Simulation summary

hexagonal Y<sub>10</sub>Sn<sub>3</sub>As<sub>3</sub> (P-62m)
functional: DFT (r2SCAN)
rigidity modulus: 46.3 GPa
E-modulus: 114 GPa
transverse contraction ratio: 0.23
density: 5.79 g/cm3
bulk modulus (K): 70.0 GPa
elastic anisotropy (universal index): 0.05